DFT results

## Y3C2(11-20) slab (P-3m1, No. 164), 3.6 Å slab
PET-MAD-S 1.6 (machine-learned potential) results
specific surface energy: 1.28 J/m^2

## CaLaAsSe (R3m), (11-20) surface, 8.6 Å film
optB88-vdW results
E_vac − E_VBM: 3.95 eV

## AgInSe2 (R-3m, No. 166), cobalt substituting for silver (CoAg), 1/7 substitution
PBEsol+DMFT results
max. long-lived d moment (PM state): 1.104 μ_B
max. instantaneous d moment: 1.550 μ_B

## TiPt4 (Imma), (100) surface, 7.9 Å film
PET-OMat-S (machine-learned potential) results
specific surface energy: 2.02 J/m^2

## Y2PdSe (R-3m, No. 166)
r2SCAN results
a: 3.990 angstrom
lattice constant c: 21.27 angstrom
calculated density: 6.170 g/cm³
mean nearest-neighbour (NN) spacing: 2.878 angstrom
minimum nearest-neighbour distance: 2.848 angstrom

## Sc4Co3RuC8 (I-42m)
HISS results
density of states within about 0.4 eV of the Fermi energy: 0.166 states/eV per atom
ScRuC2–ScCoC2 mixing energy (P4/nmm endmembers as reference): 3.275 meV atom⁻¹

## Ti4Co7Ge6 (Im-3m, No. 229), tin substituting for germanium (SnGe), 1/12 substitution
PBEsol results
substitutional energy: 1.17 eV

## In6As5Sb (P-1, No. 2), neutral interstitial lithium atom (Li_i), 24-site supercell
HSE06 results
density of states within about 0.4 eV of the Fermi energy: 0.349 states/eV per atom

## GaSiO3 (P-31m), (11-20) surface, 7.0 Å film
TASK results
E_vac − E_VBM: 7.62 eV

## B2PSb (R3m, No. 160)
PBEsol results
average volume per atom: 14.6 Å3/atom

## Sr3Al2Si2 (C2/m, No. 12), cadmium substituting for aluminum (CdAl), 1/10 substitution
r2SCAN results
substitutional energy: 0.25 eV

## VRu2Zn (Fm-3m, No. 225), neutral vacancy on the zinc sublattice (v_Zn), 32-atom supercell, referenced to the pure elements
PBEsol results
defect formation energy: 2.62 eV